DFT results

r2SCAN+rVV10 gives a Zn atom (in CH3Zn; bonded to C, and to Cl of the surface) of reacted ZnMe2 (split into CH3ClZn (with Cl from the slab, with no bond to the surface) and CH3 (on Si)) on Si(100)-(2×1), with one Cl on each dimer atom (coverage 0.85 per nm²) (remark: other products may be lower) a Zn–C bond length of 1.90 Å, a zinc–chlorine bond distance to the surface of 2.09 Å and a height along the surface normal, measured from the adsorbate-free slab's topmost heavy atom of 2.6 Å.